Computed values

amorphous phase of InGaZnO4 (270 K/ps quench), O atom (bonded to 3 In and 1 Ga; 3.48 Å from the defect) at an O vacancy (charge +2; the missing O was bonded to 2 In and 1 Ga; nearest metals In at 2.6 Å, In at 2.6 Å, Zn at 2.8 Å, In at 2.9 Å and Ga at 3.1 Å) / r²SCAN (remark: such values missed their lab check; a learned potential made the glass) / quadrupole coupling C_Q of ¹⁷O -1.12 MHz / field-gradient asymmetry η 0.84